YGa$_3$Al$_2$N$_6$ (C222)
functional: WC
electron effective mass: 0.24 m_e

Ca2AuCu4As3 (P-4m2), -1.2% biaxial strain in the (001) plane
functional: GGA-PBEsol
density of states within about 0.2 eV of the Fermi level: 0.311 states/eV per atom
mean in-plane stress, positive in tension: -1.136 GPa

GaAl5As6 (Pmm2), +2.4% biaxial strain in the (001) plane
functional: GGA-PBEsol
remark: doubtful
mean electronic relative permittivity: 10.49
long-wavelength refractive index (mean over directions): 3.239

YLuH$_2$O$_2$S$_2$ (Pm), ε$_{biax}$ = +1.2% in the (001) plane
functional: r²SCAN
electron effective mass: 1.35 m_e

KPtF$_3$ (Pm$\bar{3}$m)
functional: PET-MAD-S 1.6 (machine-learned potential)
formation energy: -1.79 eV/atom

Pb$_4$H$_6$Cl$_{10}$Si$_4$ (P$\bar{1}$), -3.6% uniaxial deformation along [100]
functional: LDA
remark: doubtful
hole mass (harmonic mean over directions): 4.899 m_e

IrAl$_8$ (I4/mmm)
functional: GGA-PBEsol
density of states within about 0.2 eV of the Fermi level: 0.443 states/eV per atom

NbWS$_4$ (P2/m)
functional: r²SCAN+D3(BJ)
volume: 18.8 Å³/atom